1. NbTl3O4 in Imm2: r2SCAN0 calculated smallest direct gap 4.751 eV
2. Hg4Pb2Se3S3 in P1, +2% biaxial strain in the (001) plane: HSE06 hybrid DFT calculated smallest direct gap 2.061 eV